Computed values

compound & space group & case & theory & result \\
\hline
InGa$_{3}$Al$_{2}$N$_{6}$ & #25 & - & r²SCAN+D4+SOC & calculated band gap 1.9 eV \\
Na$_{2}$LiTlI$_{4}$ & #65 & +0.5% biaxial strain in the (010) plane & LDA & ε(0) 12 \\
CaMoAsO$_{6}$ & #149 & - & r2SCAN & D$_{calc}$ 4.582 g/cm3; mean distance to the closest neighbouring atom 1.918 angstrom; a-axis length 5.079 angstrom; unit cell dimension c 4.979 angstrom; mean Ca-site bond distance (CN = 6) 2.414 angstrom \\
Sr$_{7}$CaAs$_{4}$ & #160 & - & optB88-vdW & average volume per atom 42 Å^3/atom \\